Simulation summary

WC predicts that TiNi2 in Fd-3m has a lowest optical phonon at the zone centre (negative if imaginary) of 50.38 cm⁻¹.
HSE06 predicts that ordered Ba₀.₅Sr₀.₅W₀.₅Mo₀.₅O₄ in I-4 has a lattice constant a of 5.539 Å, a lattice constant c of 12.42 Å, a density of 5.514 g/cm³ and a mean distance to the nearest neighbour of 1.921 Å.
r2SCAN predicts that GaAlIn₂N₃Sb in Cm has a mean distance from the Sb site to its 4 nearest neighbours of 2.737 Å.
PBEsol gives Al₂Se₂Te in I4₁md (-4.5% uniaxial strain parallel to [100]) a calculated smallest direct gap of 2.105 eV.
WC predicts that Cu₄YMg in F-43m has a density of states within about 0.2 eV of the Fermi level of 0.452 states/eV per atom.
GAM gives Pd3PtPb4 in Pm (on the lattice of Pd3PtSn4) a density of states within about 0.2 eV of the Fermi level of 0.302 states/eV per atom.
PET-MAD-S 1.6 (machine-learned potential) predicts that RuZr₂ in P-3m1 (remark: without LO-TO splitting) has a top optical phonon of 216 cm⁻¹.
rVV10 predicts that Ag₃CuTl₄S₄ in I-42m (remark: doubtful: the gap is so narrow that the bands may be inverted) has a mean electron mass of 0.15 electron masses.
PET-OMat-S (machine-learned potential) gives GaNi₂Sc₃ in P4/mmm an elastic constant C44 of 53.16 GPa, a Poisson's ratio (Hill average) of 0.296, a longitudinal speed of sound in a polycrystal of 5.431 km/s, a transverse speed of sound in a polycrystal of 2.923 km/s and an elastic Debye temperature of 378.5 K.
r2SCAN gives MoTa₂ in P-3m1 a resistivity from phonons at 300 K (in the basal plane) of 14.55 μΩ cm, a resistivity from phonons at 300 K (along c) of 17.75 μΩ cm, an electron-phonon coupling constant λ of 0.676 and an electrons' mean free path at 300 K of 4.912 nm.
r2SCAN predicts that MgCdHgSe3 in Cm has an energy of formation of -0.82 eV per atom.
HISS gives InAl5As3P3 in P3m1 a volume of 22.2 Å³ per atom.
r²SCAN+D3(BJ) gives AsP₇S₁₂ in P1 a volume of 22.7 Å³ per atom.
HSE06 predicts that ordered FrBa₀.₅Sr₀.₅F₃ in Fm-3m (ε_biax = -1% in the (111) plane) has a lattice constant a of 9.873 Å, a density of 5.420 g/cm³, a mean distance to the nearest neighbour of 2.623 Å, a shortest distance from Fr to its first shell of neighbours of 3.466 Å, a longest distance from Fr to its first shell of neighbours of 3.531 Å and a strain normal to the (111) plane of 1.173 %.
PBEsol gives Mg2HgZnTe2Se2 in Pmm2 an energy of formation of -0.65 eV per atom.
HISS predicts that Mg3PtAu2 in P4/mmm has a calculated band gap of 0.00 eV.
optPBE-vdW gives AlMn₂Ge in I4mm (-1% uniaxial strain parallel to [110]) (remark: doubtful: the average over energy may be far from the value at the Fermi level itself, and can even change the other way) a density of states within about 0.2 eV of the Fermi level of 0.684 states/eV per atom.
PBEsol predicts that In2GaNSb2 in P-4m2 has a volume of 25.2 Å³ per atom.
MS1 gives ordered CaMgAu₂Al₀.₅Ga₀.₅ in C222 a density of states within about 0.4 eV of the Fermi level of 0.440 states/eV per atom and an energy of mixing from CaMgAu2Al and CaMgAu2Ga in the I-4m2 structure of -0.270 meV/atom.
SevenNet-0 (machine-learned potential) gives Sn2GeSi in Pmm2 (-1.5% uniaxial strain along [010]) (remark: doubtful: it relaxed to a cell whose proportions differ from the given one's by over 8%) an energy relative to the unstrained cell of 0.810 meV/atom and a uniaxial stress, positive in tension of -0.567 GPa.
PBEsol predicts that Ti3MoN4 in P-6m2 has an energy of formation of -1.42 eV per atom.
HISS predicts that CuHfSc₄ in P4/mmm has a density of states within about 0.2 eV of the Fermi level of 0.634 states/eV per atom.
r2SCAN gives InAg in I4₁/amd a volume of 20.5 Å³ per atom.
r2SCAN gives HfRuRhGa in F-43m (+3% biaxial strain in the (001) plane) a density of states within about 0.2 eV of the Fermi level of 0.124 states/eV per atom, an energy relative to the unstrained cell of 31.39 meV/atom and a mean in-plane stress, positive in tension of 10.73 GPa.